Calculated properties

With RPBE on rescaled r2SCAN geometries, we obtain for the Mg-P complex formed by replacing two Cu atoms with one Mg and one P in Cu (copper) (#225) (separated by 2.67 Å, their lattice sites by 2.53 Å, 4 host atoms adjacent to both, 108-site supercell) (remark: the same calculation in r2SCAN missed its lab check on indium's pairs in Cu and Ag) an Eb (positive if bound) of 0.064 eV. With r2SCAN, we obtain for the O-P pair (interstitial O and P on Mo's site) in Mo (Im-3m) (108-site supercell, 2.81 Å apart, sharing no host neighbours, O beside 5 Mo) (remark: not checked against measurements; the interaction reaches far, so further shells and periodic images may matter) an Eb (positive if bound) of 0.646 eV.